Calculations on the cubic CoMnRhZn (110) surface (F-43m) (8.2 Å slab) with GAM (remark: doubtful) yield a work function of 4.36 eV.
With DFT (r2SCAN), we obtain for a (001)-oriented slab of MoNi5Pt6 (~11 Å thick ({110} of the parent tetragonal lattice), outermost Ni replaced by Fe) (remark: doubtful) a work function of 5.04 eV.
Calculations on the orthorhombic CoFe4 (001) surface (Fmmm) (9.9 Å slab) with r²SCAN+rVV10 yield a work function of 4.95 eV.
Calculations on the tetragonal Al3Fe4Si (110) surface (P4/mmm) (4.0 Å slab) with PBEsol+SOC yield a work function of 4.55 eV.
With hybrid DFT (HSE06), we obtain for the (100) surface of BaPt4In6 (I-42m) (10.6 Å film) a work function of 4.16 eV.
With DFT-LDA, we obtain for the (110) surface of ScNbRuRh (F-43m) (6.7 Å film) a work function of 4.11 eV.
Calculations on the trigonal HfN3NbTi (11-20) surface (P3m1) (9.3 Å slab) with MS0 yield a work function of 3.04 eV.
Calculations on the orthorhombic FeGaV2 (110) surface (Ama2) (9.3 Å slab) with hybrid DFT (HSE06) yield a work function of 4.34 eV.
With hybrid DFT (HSE06), we obtain for an ultrathin sheet of Mo3NbS8 a work function of 6.19 eV.
Calculations on the (101) surface of Ca5Pd4Ag (P4/mmm) (13.7 Å film) with DFT (PBEsol) yield a work function of 3.42 eV.
Calculations on the tetragonal BaLa2O2 (101) surface (I4/mmm) (8.1 Å slab) with DFT (r2SCAN) yield a work function of 2.22 eV.
With PBEsol+SOC, we obtain for the (010) surface of CrAl (Pnma) (4.1 Å film) a work function of 4.63 eV.
With DFT-LDA, we obtain for a (10-11)-oriented slab of MgPSn (approximately 8 Å thick, indexed in the ordered unit cell, with Ge on the outermost Sn sites) a work function of 4.36 eV.
Calculations on the (100) surface of Pd3Sn (I4/mmm) (4.1 Å film) with hybrid DFT (HSE06) yield a work function of 4.72 eV.
With DFT (r2SCAN), we obtain for a (001)-oriented slab of MgSnZr (thickness ≈ 8 Å, indices referred to the ordered cell) a work function of 4.20 eV.
With hybrid DFT (HSE06), we obtain for the tetragonal CrMoW (100) surface (P4/nmm) (6.1 Å slab) a work function of 3.74 eV.
With EV93, we obtain for the trigonal Co4TaW (10-10) surface (P-3m1) (4.0 Å slab) (remark: doubtful) a work function of 3.67 eV.
Calculations on a (100)-oriented slab of Pt7Rh3 (t_film ≈ 14 Å, surface ∥ parent {110}_cubic, outermost Pt → Au) with hybrid DFT (HSE06) yield a work function of 4.83 eV.
Calculations on the monoclinic AlPt5 (110) surface (C2/m) (10.9 Å slab) with DFT-LDA yield a work function of 5.47 eV.
With DFT (PBEsol), we obtain for the tetragonal Ga4Mn2Sc (101) surface (I4/mmm) (4.0 Å slab) a work function of 4.66 eV.
With r²SCAN+SOC, we obtain for the rhombohedral N2YZr (11-20) surface (R-3m) (13.2 Å slab) a work function of 2.29 eV.
Calculations on the tetragonal N5Zr4 (100) surface (I4/m) (10.8 Å slab) with DFT (PBEsol) yield a work function of 2.53 eV.
Calculations on the monoclinic GeNi5 (100) surface (C2/m) (7.4 Å slab) with HISS (remark: doubtful: the run may have ended in a false, metastable or unconverged electronic or spin state) yield a work function of 3.95 eV.
Calculations on the tetragonal BaPd2Sn2 (100) surface (P4/nmm) (9.5 Å slab) with DFT (r2SCAN) yield a work function of 3.71 eV.